Computed values

According to GFN1-xTB (tight binding), GeSi5 in Imm2 (at 6 GPa) has an average volume per atom of 21 Å³ per atom. At the revPBE0 level, ordered W0.5Mo0.5O3 in R3m (pressure: 2 GPa) shows a calculated Eg (direct) of 4.316 eV.